First-principles data

[rev-vdW-DF2] uncoated GaN(10-10) substrate, ordered monolayer of the phosphonic acid C7H9O3P (R-PO(OH)2 → RPO3H* + H*, R = benzyl, H* on a surface anion), molecular coverage 4.06 nm⁻², 2 per periodic cell (remark: not checked against measurements; protons moved, so the layer isn't quite the equation's product): reaction energy per molecule (from the uncoated surface and the gas, negative if favourable) = -4.58 eV, reaction energy per area (from the uncoated surface and the gas, negative if favourable) = -18.6 eV/nm²
[HSE06] bilayer of a-HfO2 on top of a-In2O3, Hf atom (bonded to 5 O at 1.89 to 2.17 Å; 3.2 Å from the defect's centre; 2.2 Å into the amorphous HfO2 from the interface) at an O vacancy with 2 La in place of 2 Hf beside it (charge +2; 1.5 Å into the amorphous HfO2 from the interface) in a stack (remark: one small model of the interface; includes a wider rearrangement of the stack): intrinsic-atomic-orbital (IAO) charge of Hf (ground state) = 1.57 e